Calculated properties

[r2SCAN+rVV10] Si-CH₃-terminated amorphous SiO₂ (4.1 groups per nm²), reaction aniline → NHPh* + H* (by N-H scission, opening one of the surface's Si-O bonds), supercell area of 1.45 nm² (remark: this method missed its lab check on barriers; may include the release of crowding strain; one patch of a glass that a learned potential made; the saddle covers only part of the step; the slab may have a lower form): ETS − EIS, with the adsorbed state as initial state (IS) = 1.28 eV, transition-state energy referenced to the reactants at infinite separation = 0.45 eV
[HSE06-D3(BJ)//r2SCAN+rVV10] amorphous Al2O3 with 7.2 OH per nm², reaction C5H9O2* + H2 → tBuCOOH + H* at a full inhibitor layer of pivalic acid (bound by tBuCOOH + OH* → C5H9O2* + H2O; 3.6 per nm²), 1.11 nm² cell (remark: r2SCAN+rVV10 missed its lab check on layers' densities and losses; a higher saddle may lie on the way; one patch of a glass that a learned potential made; the slab has a lower form): ETS − EIS, with the adsorbed state as initial state (IS) = 1.21 eV, transition-state energy referenced to the reactants at infinite separation = 1.16 eV
[r2SCAN+rVV10] clean TiN(100), reaction Mo(MeCp)(CO)2(NO) → O* + C8H7MoNO2* (Mo(MeCp)(CO)2(NO) = dicarbonyl(methylcyclopentadienyl)(nitrosyl)molybdenum) at a full inhibitor layer of acetic acid (bound by AcOH → C2H3O2* + ½ H2; 5.6 per nm²), less one molecule per cell,, supercell area of 1.78 nm² (remark: not checked against measurements; its electronic state is in doubt): ETS − EIS, with the adsorbed state as initial state (IS) = 0.41 eV, final-state energy with products adsorbed, relative to reactants at infinite separation = -2.66 eV
[RPBE//r2SCAN+rVV10] GaAs(001)-β2(2×4), clean, reaction AsH2C(CH3)3(g) → AsHC(CH3)3* + H* (dissociative adsorption; AsHC(CH3)3 goes to the Ga atom and H to the As atom) at a threefold atom at the trench's edge and the dimer atom that it bears (bare Ga and bare As), surface supercell of 2.55 nm² (remark: r2SCAN+rVV10 missed its lab check on barriers): surface reaction barrier from the adsorbed reactant, E_act = 0.92 eV, apparent barrier referenced to separated reactants = 0.82 eV, backward reaction barrier = 0.63 eV
[rev-vdW-DF2//r2SCAN+rVV10] hydroxylated monoclinic HfO2(001), with 7.6 bridging OH per nm², reaction O-H* + O-Hf(NMe2)3* → (O)2Hf(NMe2)2* + HNMe2 (later ligand exchange; following O-H* + Hf(NMe2)4 → O-Hf(NMe2)3* + HNMe2; the grafted Hf is bonded to two O and one OH of the surface), 1.06 nm² cell (remark: r2SCAN+rVV10 missed its lab check on barriers): activation energy = 0.44 eV, ΔE‡_rev (adsorbed products) = 1.15 eV, overall reaction barrier, maximum energy rise from any state to a subsequent state, including product desorption = 1.13 eV
[optB88-vdW//r2SCAN+rVV10] bare cubic TaN(100), distorted, reaction BuPO3H2 → O2P(OH)Bu* + H* (by O-H scission, on the surface's metal atoms; BuPO3H2 = butylphosphonic acid), 1.54 nm² cell (remark: r2SCAN+rVV10 missed its lab check on barriers; a structure isn't fully relaxed; its electronic state is in doubt; the adsorbed molecule has all but reacted; the ideal slab's distortion is peculiar to this cell): ETS − EIS, with the adsorbed state as initial state (IS) = 0.77 eV
[RPBE//r2SCAN+rVV10] silicon (100) surface in the 2×1 reconstruction with one fluorine atom at each end of every dimer, etch step (*O)(*Si)(*SiF)SiF + HF(g) → (*O)(*SiF)SiF2 + *SiH (HF breaking the Si-Si back bond; O inserted in one of its back bonds), in-plane cell area of 1.18 nm² (remark: r2SCAN+rVV10 missed its lab check on barriers): E(TS) − E(adsorbed reactants) = 1.48 eV, ΔE‡ measured from the separated reactants = 1.46 eV, ΔE‡_rev = 2.39 eV
[r2SCAN+rVV10] fluorinated anatase TiO2(101), with 5.2 terminal F and 5.2 bridging F per nm², etch step *TiF2 + HCl(g) → *TiF2-Cl + H (on 1 F) (HCl splitting its H-Cl bond), in-plane cell area of 1.16 nm² (remark: not checked against measurements): E(TS) − E(adsorbed reactants) = 1.00 eV, ΔE‡ measured from the separated reactants = 0.78 eV, overall energy barrier (largest rise from any state to a later one) = 1.00 eV
[HSE06-D3(BJ)//r2SCAN+rVV10] H-covered GaP(001)-2×2, reaction SiH4(g) + H* → SiH3* + H2(g) (exchange with a surface group; the molecule's H atom bonds to the surface group's H atom, and the rest of the molecule stays on the surface) at a surface P atom, one H on each dimer, 1.18 nm² cell (remark: not checked against measurements): surface reaction barrier from the adsorbed reactant, E_act = 1.43 eV, apparent barrier referenced to separated reactants = 1.06 eV, ΔE‡_rev (adsorbed products) = 0.80 eV, overall reaction barrier, maximum energy rise from any state to a subsequent state, including product desorption = 1.43 eV
[rev-vdW-DF2//r2SCAN+rVV10] a-Si₃N₄ with an areal density of 4.3 per nm² for NH₂ and 4.3 per nm² for NH, reaction N-H* + Hf(MeCp)2Me(OMe) → N-Hf(MeCp)2(OMe)* + CH4 (Hf(MeCp)2Me(OMe) = methoxo(methyl)bis(methylcyclopentadienyl)hafnium), supercell area of 1.16 nm² (remark: r2SCAN+rVV10 missed its lab check on barriers; its edge-sharing tetrahedra may be unusually reactive; one patch of a glass that a learned potential made; the slab has a lower form): ETS − EIS, with the adsorbed state as initial state (IS) = 1.10 eV, transition-state energy referenced to the reactants at infinite separation = 0.18 eV
[r2SCAN+rVV10] bare WC(0001), ending in W, etch step CH3F(g) → CH2 (on 3 W) + F (on 1 W) + H (on 3 W) (CH3F breaking its C-F bond), cell area 0.88 nm² (remark: not checked against measurements; the saddle may be that of another motion): forward activation barrier starting from the adsorbed reactant = 0.86 eV, energy of the TS referenced to the separated reactants = 0.39 eV, backward reaction barrier = 3.29 eV, overall barrier (largest rise from any state to a later one) = 0.86 eV
[rev-vdW-DF2//r2SCAN+rVV10] Ru(0001), with a quarter layer of O in hcp hollows (2×2), reaction BuSH → SBu* + H* (by S-H scission, on the surface's metal atoms; BuSH = butanethiol), 1.01 nm² cell (remark: r2SCAN+rVV10 missed its lab check on barriers): ETS − EIS, with the adsorbed state as initial state (IS) = 0.57 eV, transition-state energy referenced to the reactants at infinite separation = -1.10 eV
[PBE0-D3(BJ) on r2SCAN+rVV10 geometries] a-HfAl₂O₅, reaction Hf-O + H2O → Hf-OH + H-O of one molecule with one Hf-O bond, one 2.07 Å bond, chosen for its low-lying saddle point, between the attacked Hf (bonded to 7 O) and the leaving O (bonded to 2 Al and 1 Hf, at 103° and 104° to the bond) (remark: barely checked against measurements; a learned potential made the glass; other bonds change too; probably about 0.2 eV too low, to judge by coupled cluster on molecules; the search is unsure in glasses with a metal; the attacked bond doesn't fully break): reaction barrier measured from the molecule's most stable state beside the bond = 0.40 eV
[r2SCAN+rVV10] Si0.5Ge0.5(100), with OH on each dimer's Si and H on its Ge, on alternate sides of the row, reaction Ge-H* + BuSH → Ge-SBu* + H2 (BuSH = butanethiol), 1.22 nm² cell (remark: this method missed its lab check on barriers; one random arrangement of the alloy): ETS − EIS, with the adsorbed state as initial state (IS) = 1.64 eV, transition-state energy referenced to the reactants at infinite separation = 0.95 eV
[r2SCAN+rVV10] Mo(110) with 3.6×10¹⁴ I/cm² on its terrace, etch step *MoI + *I → MoI2(g) (the Mo is an adatom, and takes I from the terrace), cell area 1.12 nm² (remark: not checked against measurements; other bonds change too): activation energy = 0.28 eV, barrier for the reverse step, starting from the adsorbed products = 0.26 eV
[r2SCAN+rVV10] amorphous Ta₂O₅ with 4.7 OH/nm², reaction O-H* + O-Hf(NMe2)3* → (O)2Hf(NMe2)2* + HNMe2 (later ligand exchange; following O-H* + Hf(NMe2)4 → O-Hf(NMe2)3* + HNMe2; the grafted Hf is bonded to one O and one OH of the surface), surface supercell of 1.27 nm² (remark: this method missed its lab check on barriers; one patch of a glass that a learned potential made): energy barrier measured from the start of the path = 0.79 eV, ΔE‡_rev (adsorbed products) = 1.22 eV, overall reaction barrier, maximum energy rise from any state to a subsequent state, including product desorption = 1.82 eV
[RPBE//r2SCAN+rVV10] bare Cu(111), reaction Cu(hfac)2 → Cu(hfac)* + hfac* (Cu(hfac)2 = bis(hexafluoroacetylacetonato)copper), 1.48 nm² cell (remark: r2SCAN+rVV10 missed its lab check on barriers; a lower, reacted state exists; the adsorbed molecule has a nearly broken bond): ETS − EIS, with the adsorbed state as initial state (IS) = -0.03 eV
[r2SCAN+rVV10] beta-ZrF₄ (100), ligand transfer F* + Al(CH3)3 → CH3* + AlF(CH3)2, which hands CH3 to a top Zr atom (originally bonded to 6 F), cell area 1.54 nm² (remark: this method missed its lab check on barriers; a higher saddle may lie on the way; a lower path may exist): forward activation barrier starting from the adsorbed reactant = 0.18 eV, energy of the TS referenced to the separated reactants = -1.22 eV, barrier for the reverse step, starting from the adsorbed products = 0.49 eV, overall activation energy with desorption included, taken as the largest climb from any state to a later one = 1.96 eV
[ωB97M-V//r2SCAN+rVV10] amorphous InGaZnO4 with 6.9 OH per nm², reaction O-H* + O-SiH2(NHtBu)* → (O)2SiH2* + tBuNH2 (later ligand exchange; following O-H* + SiH2(NHtBu)2 → O-SiH2(NHtBu)* + tBuNH2; the grafted Si is bonded to one O of the surface), 1.16 nm² cell (remark: r2SCAN+rVV10 missed its lab check on barriers; may be largely strain; one patch of a glass that a learned potential made; the saddle covers only part of the step): activation energy = 0.66 eV, ΔE‡_rev (adsorbed products) = 0.10 eV
[r2SCAN+rVV10] clean Ge(001)-(2×1) under −1.5% biaxial strain, reaction PH3(g) → PH2* + H* (dissociative adsorption) at the two atoms of one dimer (bare Ge and bare Ge), surface supercell of 2.48 nm² (remark: this method missed its lab check on barriers): surface reaction barrier from the adsorbed reactant, E_act = 0.89 eV, apparent barrier referenced to separated reactants = -0.16 eV, backward reaction barrier = 1.40 eV
[RPBE//r2SCAN+rVV10] W(110)-(2×1)-O (0.5 ML, threefold hollow sites), reaction MoF6 → MoF5* + F*, supercell area of 1.13 nm² (remark: r2SCAN+rVV10 missed its lab check on barriers; includes a rearrangement of the surface): ETS − EIS, with the adsorbed state as initial state (IS) = 0.18 eV
[rev-vdW-DF2//r2SCAN+rVV10] (0001) surface of Al₀.₂₅Ga₀.₇₅N, hydrogen-terminated away from the reaction site, reaction Mg(C5H5)2(g) + NH2* → NH(MgC5H5)* + C5H6(g) (exchange with a surface group; the two bonds swap partners) at a surface Ga atom, fractional H surface coverage 0.75, Ga-H at a neighbouring site, slab supercell with 1.04 nm² surface area per side (remark: not checked against measurements; a higher saddle may lie on the way; one random arrangement of the alloy; the saddle covers only a later part of the step; the surface rearranged as it relaxed): energy barrier measured from the start of the path = 1.94 eV, apparent barrier referenced to separated reactants = 0.34 eV, ΔE‡_rev (adsorbed products) = 0.67 eV
[r2SCAN+rVV10] amorphous silicon oxycarbide with 9% C and no H (modelled as Si42C10O64), reaction Si-C + NH3 → Si-NH2 + H-C of one molecule with one Si-C bond, at one 1.97 Å bond picked as typical, with the attacked Si bonded to 3 O and 1 C, and the leaving C to 4 Si at angles of 100°, 110° and 111° to the bond (remark: barely checked against measurements; the glass is a bond-switching model; other bonds change too; probably about 0.2 eV too low, to judge by coupled cluster on molecules; includes the molecule's move from another atom, where it may react more easily): reaction barrier measured from the molecule's most stable state beside the bond = 1.95 eV
[HSE06-D3(BJ)//r2SCAN+rVV10] otherwise clean silicon (001) surface with 2×1 periodicity and a single carbon atom immediately below the reaction site, reaction SiH2Cl* → SiH2* + Cl* (decomposition of an adsorbed fragment; the group's Cl moves to a surface Si atom that is two bonds from its site, and its Si atom bonds to a surface Si atom that is two bonds from its site) at the two atoms of one dimer (Si-SiH2Cl and Si-Cl), surface supercell of 2.36 nm² (remark: r2SCAN+rVV10 missed its lab check on barriers; a state with two lone dangling bonds may have a lower, spin-polarized form; other bonds change too): activation energy = 0.91 eV, backward reaction barrier = 0.77 eV